DFT results

r2SCAN+rVV10 predicts that a bilayer of GaSe-type GaInS2 (S-Ga-In-S from the bottom) sliding from AbbA BaaB to AbbA CbbC stacking (sites lettered from the bottom, anions in capitals) (remark: not checked against measurements) has a magnitude of the electrostatic potential step across a lone GaSe-type GaInS2 layer on this lattice of 0.405 V, a shift in the vacuum electrostatic potential step, Δ(V_above − V_below) of -3.8 mV, a switchable 2D sheet polarization (half the size of the change in dipole per area normal to the plane) of 0.017 pC/m, an interlayer binding energy (in AbbA BaaB stacking) of 15.20 meV/Å², an activation energy for interlayer sliding from AbbA BaaB stacking of 16.82 meV per unit cell and a sliding barrier per area (out of AbbA BaaB stacking) of 1.411 meV/Å².